DD-PBE0 on HSE06 geometries predicts that the Sn_{Si}–F_{i} pair in α-quartz SiO2 (charge 0, spin 1/2, about C1 symmetry, nucleus: Si with 4 O at 1.60 to 1.62 Å, 3.98 Å from the atom with the most spin) (remark: HSE06, which gave the structure, may spread the hole too far; the isotropic part lacks core polarization) has an isotropic ²⁹Si hyperfine coupling a of 0.82 MHz and an axial ²⁹Si hyperfine coupling b (A∥ = a + 2b) of -0.19 MHz.
PBEsol on HSE06 geometries gives interstitial N in diamond cubic Si in Fd-3m (charge 0, spin 1/2, about Cs symmetry, nucleus: Si with 1 N at 1.73 Å and 3 Si at 2.29 to 2.65 Å, with the most spin) (remark: the isotropic part lacks core polarization) an isotropic ²⁹Si hyperfine coupling a of -109 MHz and an axial ²⁹Si hyperfine coupling b (A∥ = a + 2b) of -34.3 MHz.
PBEsol on HSE06 geometries predicts that the Vac_{Si}–F_{i} pair in 4H-SiC in P6_3mc (4H polytype, charge -1, spin 1, on the hexagonal site of Si, about Cs symmetry, nucleus: Si with 4 C at 1.81 to 1.90 Å, 1.81 Å from the atom with the most spin, mean of 2 alike) (remark: the isotropic part lacks core polarization) has an isotropic ²⁹Si hyperfine coupling a of 9.82 MHz and an axial ²⁹Si hyperfine coupling b (A∥ = a + 2b) of 0.11 MHz.
r2SCAN on HSE06 geometries gives a Vac_{Hf} center in zircon-type HfSiO4 (charge +2, spin 1, about C2 symmetry, nucleus: Si with 4 O at 1.62 to 1.63 Å, 3.38 Å from the atom with the most spin) (remark: the state is in doubt; the isotropic part lacks core polarization) an isotropic ²⁹Si hyperfine coupling a of 2.29 MHz and an axial ²⁹Si hyperfine coupling b (A∥ = a + 2b) of -0.28 MHz.